Formula, Symmetry, System, Functional, Mean distance to the nearest neighbour [Å], Distance between the film's outermost nuclei [Å], Shortest distance between two atoms [Å]
Zr4ZnGaC2, P-6m2, "(11-20) surface, 4.9 Å film", DFT-r2SCAN, 2.287, 3.223, 2.142